Simulation summary

crystal & space group & system & functional & remark & result \\
\hline
rutile tin(IV) oxide & - & interstitial Mg atom (Mg(i)), q = +2, w/o free-carrier scattering, directional avg. & HSE06 (partly with r2SCAN force constants) + T-matrix and Boltzmann transport & the same calculation in r2SCAN missed its lab check on dopants that give free carriers; the defect's scattering is probably a little low & defect density threshold for 10% suppression of κph at room temperature 1.9e+19 per cm³; defect density threshold for 50% suppression of κph at room temperature 2.8e+20 per cm³ \\
ZnInGaO4 (IGZO) & R3m, No. 160 & substitutional Sr on the In site (Sr(In)), ordered cell, q = -1, no phonon-electron scattering, isotropic average & HSE06 (partly with r2SCAN force constants) + T-matrix and Boltzmann transport & the same calculation in r2SCAN missed its lab check on dopants that give free carriers; the defect's scattering is probably a little low; the real, disordered material conducts heat much less well & defect density threshold for 10% suppression of κph at room temperature 1.8e+20 per cm³ \\
3C-SiC & F-43m & Cr on C's site, charge +2, 2 unpaired electrons, Cr relaxed off the site, like an interstitial beside a vacancy, no free-carrier scattering & PBEsol (partly with r2SCAN force constants) + T-matrix and Boltzmann transport & the same calculation in r2SCAN missed its lab check on dopants that give free carriers; the defect's scattering is probably a little low; leaves out scattering by the defect's spin or reorientation; may not be converged in the phonon mesh; from a small supercell, whose images affect the defect strongly; the force constants are rough; sensitive to a small gap between the defect's levels & defect density threshold for 10% suppression of κph at room temperature 1.4e+18 per cm³; defect density threshold for 50% suppression of κph at room temperature 2.1e+19 per cm³ \\
c-boron monophosphide & - & substitutional Mo on the B site (Mo(B)), charge-neutral, 1 unpaired spin & HSE06 (partly with r2SCAN force constants) + T-matrix and Boltzmann transport & the same calculation in r2SCAN missed its lab check; leaves out scattering by the defect's spin or reorientation; rough, as its electronic state depends on the k-points; the force constants are rough & defect density threshold for 10% suppression of κph at room temperature 1.1e+18 per cm³; defect density threshold for 50% suppression of κph at room temperature 2.2e+19 per cm³ \\